First-principles data

With r2SCAN with HSE06 band edges, we obtain for a Co-for-C substitution (Co_C) in 3C-SiC (space group F-43m) (remark: less sure for a partly filled d or f shell; this method missed its lab check) an E(2+/+) - E_VBM of 0.57 eV and an E_CBM - E(2+/+) of 1.66 eV.
With rev-vdW-DF2, we obtain for substitutional W on the Mo site next to Te vacancy in freestanding 2H-MoTe2 monolayer (remark: such values missed their lab check) an E(+/0) - E_VBM of -0.84 eV, an E_CBM - E(+/0) of 1.95 eV, a defect level ε(+1/0) with respect to the vacuum level of -5.92 eV, an E(0/−) - E_VBM of 1.06 eV, an E_CBM - E(0/−) of 0.05 eV and a defect level ε(0/-1) with respect to the vacuum level of -4.02 eV.
Calculations on interstitial O in amorphous Ga-Zn oxide (Ga:Zn = 1:5) (at a site where it rests at charge 0 as a peroxide ion, with O bonded to Zn at 1.90 Å, Zn at 1.97 Å, and O bonded to Zn at 2.07 Å, Zn at 2.08 Å) with HSE06 (remark: a learned potential made the glass; not checked against measurements, and a related check on crystals missed; one site in one model) yield an E(0/2−) - E_VBM of 1.36 eV.
Calculations on an extra Ru atom in organosilicate low-k glass (SiCOH) with one methyl group bonded to each Si (most stable site in each amorphous cell, cell-averaged) with PBEsol on r2SCAN geometries (remark: not checked against measurements; the glass is a bond-switching model) yield an E(0/−) - E_VBM of 4.46 eV.
With dielectric-dependent range-separated hybrid r2SCAN, we obtain for substitutional Ti on the W site next to Se vacancy in freestanding 2H-WSe2 monolayer (remark: such values missed their lab check) an E(+/0) - E_VBM of 0.14 eV, an E_CBM - E(+/0) of 2.44 eV, a defect level ε(+1/0) with respect to the vacuum level of -5.63 eV, an E(0/−) - E_VBM of 1.01 eV, an E_CBM - E(0/−) of 1.57 eV and a defect level ε(0/-1) with respect to the vacuum level of -4.76 eV.
Calculations on interstitial Rh in monoclinic HfO2 (space group P21/c) (net spin 1 μB at charge +2 and 0 μB at charge +1) with HISS (remark: this method missed its lab check) yield an E(2+/+) - E_VBM of 2.85 eV and an E_CBM - E(2+/+) of 3.73 eV.
Calculations on Ru in an interstitial position (Ru_i) in LiNbO3-type LiTaO3 with r2SCAN with HSE06 band edges (remark: a lower state may be missing; less sure for a partly filled d or f shell; an unsure finite-size correction; the carriers may be the host's own; a charge may not be stable; the host's gap is unsure) yield an E(6+/5+) - E_VBM of 0.47 eV and an E_CBM - E(6+/5+) of 4.97 eV.
Calculations on N in an interstitial position (N_i) in hexagonal La2O3 with G0W0@r2SCAN + r2SCAN relaxation energies (remark: a lower state may be missing; r2SCAN misplaces the host's 4f levels; the host's gap may be too narrow; not converged with the cell's size; not checked against measurements) yield an E(3+/2+) - E_VBM of 1.00 eV and an E(0/−) - E_VBM of 2.56 eV.
Calculations on a N-for-O substitution (N_O) in YAG (Y3Al5O12) with G0W0@r2SCAN + r2SCAN relaxation energies (remark: a charge may not be stable; an unsure finite-size correction; the carriers may be the host's own; the host's gap may be too narrow; not converged with the cell's size; not checked against measurements) yield an E(5+/4+) - E_VBM of 0.33 eV.
With HSE06, we obtain for the in-layer H interstitial defect in free-standing ML 1T-PtSe2 (remark: such values missed their lab check) an E(0/−) - E_VBM of 1.37 eV, an E_CBM - E(0/−) of 0.61 eV and a defect level ε(0/-1) with respect to the vacuum level of -4.76 eV.
Calculations on a Sr-for-In substitution (Sr_In) in InAs with r2SCAN+rVV10 with HSE06 band edges (remark: spin-orbit coupling matters here, and is left out; this method missed its lab check) yield an E(0/−) - E_VBM of 0.29 eV and an E_CBM - E(0/−) of 0.13 eV.
With HSE06, we obtain for a substitutional Co dopant (Co_Si) in Si (remark: less sure for a partly filled d or f shell; this method missed its lab check) an E(+/0) - E_VBM of 0.13 eV, an E_CBM - E(+/0) of 1.01 eV, an E(0/−) - E_VBM of 0.77 eV and an E_CBM - E(0/−) of 0.37 eV. Experiment gives Si (Fd-3m) a defect level above the valence band of 0.4 eV (for Co, donor, substitutional, mean of 4 results), a defect level above the valence band of 0.23 eV (single crystal, for Co, donor, hole trap in p-type, DLTS), a defect level above the valence band of 0.39 eV (for Co, acceptor) and a defect level below the conduction band of 0.53 eV (for Co, acceptor, Hall).